Calculated properties

We ran OFR2 on hexagonal ReNi$_5$ (P-62m) and found that its density of electronic states g(E) within roughly 0.2 eV on either side of the Fermi level is 1.311 states/eV per atom.
We ran DFT-PBEsol on NaLaTiO4 (P4/nmm) and found that its volume is 13 Å³/atom.
When orthorhombic CoNiPd (Imm2) is calculated with DFT-r2SCAN, the min. optical phonon freq. at Γ (imag. as negative) is 146.1 cm^-1.
We ran HSE12s on rhombohedral K$_2$MoBr$_6$ (R-3) and found that its total magnetic moment per atom is 0.2 μ_B/atom.